Formula, Case, Functional, Remark, Gibbs energy rise at 25 °C (between the two points that set ωB97M-V's barrier) [kJ/mol]
the aqueous cleavage of the Si-N bond of Si(NH2)(OH)2-N(SiH3)2 (a cluster model of silicon nitride) by H3PO4 with H3O⁺, "3 further explicit waters, etchant at 1 mol/L, its parts already together, associative path", B3LYP-D4/C-PCM, "this method missed its lab check; probably overstates the barrier, as another protonated group would leave first; ωB97M-V's Si-N barriers are far below those from measured etch rates", 35.7
"breaking of the Al-O bond in a cluster model of Al2O3, AlF2(H2O)-OAl(OH)2(H2O), on reaction with F⁻ in the aqueous phase", "extra explicit waters: 3, etchant: 1 M, path: new group binds to the metal first", B3LYP-D4/C-PCM, "this method missed its lab check; the metal has fewer neighbors than in many solids, so may react far more easily than its film; the metal may hold too few waters; ωB97M-V's barriers on metals are below measured ones; forms with a further bridge, which can be much lower, were left out", 29.0
reaction in water in which H2O2 oxidizes the Si–H bond of SiH(SiH3)(OH)–H (a molecular model of silicon), "stepwise oxidative pathway, 1 M etchant, 3 added explicit waters", B3LYP-D4/C-PCM, this method missed its lab check, 110.3
aqueous cleavage of the Si-H bond of Si(CH3)3-H (a cluster model of hydrogen-rich SiC or SiCO) by water, "pure water, 3 explicit water molecules added, direct reaction, no adduct formed", B3LYP-D4/C-PCM, this method missed its lab check, 168.1
the aqueous cleavage of the Ge-O bond of Ge(GeH3)3-OH (a cluster model of germanium) by OH⁻, "3 further explicit waters, etchant at 1 mol/L, associative path", B3LYP-D4/C-PCM, "this method missed its lab check; rough, as its top isn't a saddle", 46.5
"reaction SiH(SiH3)2-SiH3 + HF2⁻ (Si-Si cleavage, aqueous, Si cluster model)", "etchant 1 mol dm⁻³, 1 additional explicit solvent water, associative mechanism", B3LYP-D4/C-PCM, "this method missed its lab check; rough, as its top isn't a saddle; with so few waters the barrier may be far off", 137.3
aqueous Si–Ge oxidation reaction between H2O2 and the Si(GeH3)(OH)2–GeH3 molecular cluster model of SiGe, "stepwise oxidative pathway, 1 M etchant, 6 added explicit waters", B3LYP-D4/C-PCM, this method missed its lab check; ωB97M-V's barriers for Ge and SiGe are far above those from measured etch rates, 71.6
the aqueous cleavage of the Ti-N bond of Ti(OH)3-NHTi(OH)3 (a cluster model of the oxidised surface of a nitride of Ti) by HF2⁻ with NH4⁺, "3 further explicit waters, etchant at 1 mol/L, its parts already together, a path on which the metal first binds the new group", B3LYP-D4/C-PCM, "this method missed its lab check; rough, as its top isn't a saddle; the metal has fewer neighbors than in many solids, so may react far more easily than its film; the metal may hold too few waters; ωB97M-V's barriers on metals are below measured ones; forms with a further bridge, which can be much lower, were left out", 16.3
Si-Ge oxidation reaction of Si(GeH3)(OH)F-GeH3 (a molecular model of SiGe) with aqueous peroxyacetic acid, "stepwise oxidative pathway, 1 M etchant, 3 added explicit waters", B3LYP-D4/C-PCM, this method missed its lab check; ωB97M-V's barriers for Ge and SiGe are far above those from measured etch rates, 46.5